## BeTa2Si in P2_1/m
r²SCAN results
magnetic moment per atom: 0.00 μ_B/atom

## Al8Ga7CdSb16 in P1
GGA-PBEsol results
magnetic moment per atom: 0.00 μ_B/atom

## Ru2CeSi2 in I4/mmm
r²SCAN results
magnetic moment per atom: 0.19 μ_B/atom

## BaYb2CoO5 in Pnma
r2SCAN+U results
remark: the magnetic order is undecided
magnetic moment per atom: 0.33 μ_B/atom